Calculated properties

Nb2MoO8 (Cmm2) by hybrid DFT (HSE06) => computed smallest valence-to-conduction band separation at the same k-point 3.05 eV
YSc3B8 (P6/mmm), spin-orbit: if heavy by DFT (r2SCAN) => line resistivity at 8 nm linewidth and 300 K (square cross-section, r2SCAN with any spin-orbit coupling correction) 21.6 μΩ cm
Ba2AuAs (R-3m) by r2SCAN+rVV10 => ΔH_f -1.06 eV/atom
LiCu3H4 (I-42m) by an optimally tuned hybrid with spin-orbit coupling => computed band gap 1.37 eV